Calculated properties

When the orthorhombic iridium diboride(110) surface in Pmmn is calculated with learned potential, on a structure that it relaxed and DFT didn't, the adsorption energy of O by a learned potential, on a structure that it relaxed and DFT didn't is -0.39 eV, the adsorption energy of CO by a learned potential, on a structure that it relaxed and DFT didn't is -1.26 eV and the adsorption energy of O less that of CO by a learned potential, on a structure that it relaxed and DFT didn't is 0.87 eV.
In experiments on Ni2MnGa (Fm-3m), the density is 8.1 g/cm³ (cubic austenite, single crystal, composition close to stoichiometric). When cubic Heusler Ni2MnGa is calculated with r2SCAN meta-GGA, the density is 8.37 g/cm³, the energy above competing phases is 11 meV/atom, the cohesive energy is 4.22 eV/atom and the states at Fermi level is 0.81 per eV per atom.
When the (132) surface of Li2MgSiTe4 in I-4 is calculated with r2SCAN+rVV10, the surface energy is 0.5 J/m2.
When orthorhombic KFe2Ni in Cmcm is calculated with r2SCAN meta-GGA, the formation energy is 0.7 eV/atom.
When cubic Ti2MnRh in Fm-3m is calculated with r2SCAN meta-GGA, the density is 7.61 g/cm³, the cohesive energy is 5.03 eV/atom and the states at Fermi level is 0.235 per eV per atom.
When As as a dilute alloying solute in beta1-Cu3Al is calculated with r2SCAN meta-GGA, the heat of solution of As on Al's site is 0.65 eV, the heat of solution of As on Al's site at saturation is 1.29 eV, the change of volume by one atom of As on Al's site is 3.4 Å³ and the binding energy of As on Al's site with a vacancy is 0.16 eV.
When tetragonal Ta4Co3Au2 in I4/mmm is calculated with r2SCAN meta-GGA, the density is 15.57 g/cm³, the energy above competing phases is 114 meV/atom, the cohesive energy is 5.93 eV/atom and the states at Fermi level is 0.83 per eV per atom.
We ran HSE06 hybrid DFT on orthorhombic BaCaHfO4 in Pnma and found that its calculated band gap is 5.4 eV.